DFT results

compound, space group, case, theory, strain energy per atom [meV atom⁻¹], mean in-plane stress (negative in compression) [GPa]
TlNO₂, #152, +2.4% biaxial strain parallel to (0001), r²SCAN, 1.656, 0.971